First-principles data

Compound, Symmetry, System, Functional, Remark, Result
CaMgAgAu, Cm, -, DFT-LDA, -, DOS near E_F (about ±0.4 eV) 0.460 states/eV per atom
La2Ni8SiGe, Immm, -, r²SCAN, -, DOS near E_F (about ±0.4 eV) 0.604 states/eV per atom
NbSn2PtSe8, P2/m, -, DFT-LDA, doubtful: it relaxed to a cell whose proportions differ from the given one's by over 8%, DOS near E_F (about ±0.4 eV) 0.430 states/eV per atom
TaSi5C6, P3m1, -, vdW-DF-cx, -, DOS near E_F (about ±0.4 eV) 0.179 states/eV per atom
fluorite-type cobalt disilicide, Fm-3m, -, revTPSS, -, DOS near E_F (about ±0.4 eV) 0.318 states/eV per atom
Ti4Ta4SiGe3, Amm2, +1.2% (100) biaxial strain, HSE03, -, DOS near E_F (about ±0.4 eV) 0.475 states/eV per atom; E(ε) − E(0) 5.915 meV per atom; half-trace of the in-plane stress tensor (compression negative) 4.590 GPa
ScTiB4, P6/mmm, superlattice with a 1 + 1 repeat, r2SCAN+D3(BJ)-ATM, -, "DOS near E_F (about ±0.4 eV) 0.235 states/eV per atom; direction-averaged ω_p 5.383 eV; ab-plane unscreened plasma frequency 5.478 eV; intraband plasma energy for polarisation parallel to the c axis 5.186 eV; bulk resistivity × MFP, directional mean 11.11 10⁻¹⁶ Ω m²; ab-plane ρ × λ 10.62 10⁻¹⁶ Ω m²"
Hf2Ta3VC4, C2, -, WC, -, DOS near E_F (about ±0.4 eV) 0.339 states/eV per atom